DFT results

LDA run on tetragonal HgCs2F4 (I4/mmm), F-site S (SF) (next to 1 Hg), biaxially strained by -1.5% in the ordered crystal's own (001) plane, 1 out of 20 finished: total spin magnetic moment of the cell = 1 Bohr magnetons, highest spin moment of any atom = 0.324 Bohr magnetons
PBEsol run on 4H-Ge (P63/mmc), neutral Ge interstitial, 32-atom cell finished: total spin magnetic moment of the cell = 0.033 Bohr magnetons, highest spin moment of any atom = 0.005 Bohr magnetons
PBEsol run on tetragonal InSc2YN4 (P4mm), Sc-site Ti (TiSc) (site 1 of 2), substituted fraction x = 1/8 (remark: doubtful) finished: total spin magnetic moment of the cell = 0.474 Bohr magnetons, highest spin moment of any atom = 0.163 Bohr magnetons
optB88-vdW run on trigonal Ga3InSe4 (P3m1), neutral antisite Ga on the Se sublattice (GaSe) (site 3 of 4), 32 atoms per supercell (remark: doubtful: the moment doesn't fit the electron count, so bands are partly filled on this k-mesh) finished: total spin magnetic moment of the cell = 0.779 Bohr magnetons, highest spin moment of any atom = 0.146 Bohr magnetons
PBEsol run on rhombohedral In6GaP7 (R3m), neutral P vacancy (VP) (site 2 of 7), 42 atoms per supercell (remark: doubtful) finished: total spin magnetic moment of the cell = 0.104 Bohr magnetons, highest spin moment of any atom = 0.008 Bohr magnetons
PBE+D3(BJ) run on wurtzite InP (P6_3mc), P-site Ge (GeP), Ge doping level: 25% (remark: doubtful) finished: total spin magnetic moment of the cell = 0.184 Bohr magnetons, highest spin moment of any atom = 0.139 Bohr magnetons
PBE run on Mg3Zn2O5 (R-3m), Ag substituting for Mg (site 1 of 2), 1 in 12 finished: total spin magnetic moment of the cell = 1.001 Bohr magnetons, highest spin moment of any atom = 0.360 Bohr magnetons
HSE06 run on tetragonal GaInTe2 (I4/mcm), Ga-site Sn (SnGa), substituted fraction x = 1/8 (remark: doubtful) finished: total spin magnetic moment of the cell = 1 Bohr magnetons
PBEsol run on tetragonal PbZrBa2O6 (I4/m), O-site N (NO) (4-fold site), N doping level: 16.7% finished: total spin magnetic moment of the cell = 1 Bohr magnetons, highest spin moment of any atom = 0.650 Bohr magnetons
LDA run on monoclinic Be3MgO4 (Cm), neutral Be vacancy (VBe) (site 1 of 3), 32 atoms per supercell finished: total spin magnetic moment of the cell = 2 Bohr magnetons, highest spin moment of any atom = 0.312 Bohr magnetons
r2SCAN run on Ga2NiS4, neutral S vacancy (VS) (4-fold site) in a sheet, 28 atoms per supercell (remark: doubtful: the moment doesn't fit the electron count, so bands are partly filled on this k-mesh) finished: total spin magnetic moment of the cell = 7.778 Bohr magnetons, highest spin moment of any atom = 1.389 Bohr magnetons
PBEsol run on GeSi3O8 (C2), Sb substituting for Si (site 2 of 2), 1 in 6 finished: total spin magnetic moment of the cell = 1 Bohr magnetons, highest spin moment of any atom = 0.212 Bohr magnetons
PBEsol run on monoclinic Al3Ga4ScN8 (Pm), neutral Al vacancy (VAl) (site 3 of 3), 32 atoms per supercell (remark: doubtful: the cell isn't fully relaxed) finished: total spin magnetic moment of the cell = 3 Bohr magnetons, highest spin moment of any atom = 0.456 Bohr magnetons
PBEsol run on orthorhombic ZnMg3O4 (Cmmm), Zn-site Ag (AgZn), substituted fraction x = 1/4 finished: total spin magnetic moment of the cell = 0.998 Bohr magnetons, highest spin moment of any atom = 0.412 Bohr magnetons
PBEsol run on tetragonal AlInP2 (P-4m2), neutral P vacancy (VP), 32 atoms per supercell (remark: doubtful: the moment doesn't fit the electron count, so bands are partly filled on this k-mesh) finished: total spin magnetic moment of the cell = 0.705 Bohr magnetons, highest spin moment of any atom = 0.052 Bohr magnetons
RPBE+D3 run on InAl3N4 (Cm), neutral Al vacancy (site 2 of 3), 32-atom cell (remark: doubtful: the moment doesn't fit the electron count, so bands are partly filled on this k-mesh) finished: total spin magnetic moment of the cell = 1.811 Bohr magnetons, highest spin moment of any atom = 0.432 Bohr magnetons
r2SCAN0 run on trigonal AlInN2 (P3m1), neutral N vacancy (VN) (next to 4 In), 32 atoms per supercell (remark: doubtful) finished: total spin magnetic moment of the cell = 0.500 Bohr magnetons, highest spin moment of any atom = 0.067 Bohr magnetons
PBE run on θ-Al2O3, neutral Al vacancy (VAl) (6-fold site), 30 atoms per supercell finished: total spin magnetic moment of the cell = 3 Bohr magnetons, highest spin moment of any atom = 0.424 Bohr magnetons
PBEsol run on CdZn2O3 (P63mc), neutral Zn vacancy (site 2 of 2), 36-atom cell (remark: doubtful: the moment doesn't fit the electron count, so bands are partly filled on this k-mesh) finished: total spin magnetic moment of the cell = 1.17 Bohr magnetons, highest spin moment of any atom = 0.205 Bohr magnetons
optB88-vdW run on monoclinic CrMoW2N4 (Cm), N-site C (CN) (next to 3 Cr and 3 W), substituted fraction x = 1/12 (remark: doubtful) finished: total spin magnetic moment of the cell = 2.745 Bohr magnetons
PBE run on cubic Cr2MnS4 (Fd-3m), neutral Cr vacancy (VCr), 28 atoms per supercell (remark: doubtful: the moment doesn't fit the electron count, so bands are partly filled on this k-mesh) finished: total spin magnetic moment of the cell = 2.405 Bohr magnetons, highest spin moment of any atom = 3.995 Bohr magnetons
r2SCAN+rVV10 run on trigonal Mo3WS6Se2 (P3m1), Se-site P (PSe) (next to 3 Mo), P doping level: 16.7% (remark: doubtful) finished: total spin magnetic moment of the cell = 0.271 Bohr magnetons, highest spin moment of any atom = 0.056 Bohr magnetons
r2SCAN run on rhombohedral CuMgO3 (R-3), neutral Mg vacancy (VMg), 40 atoms per supercell finished: total spin magnetic moment of the cell = 6 Bohr magnetons, highest spin moment of any atom = 0.852 Bohr magnetons
PBE+D3(BJ) run on Bi4Sb2Te5Se (P3m1), neutral Te-on-Bi antisite (site 3 of 4), 36-atom cell (remark: doubtful) finished: total spin magnetic moment of the cell = 0.287 Bohr magnetons, highest spin moment of any atom = 0.033 Bohr magnetons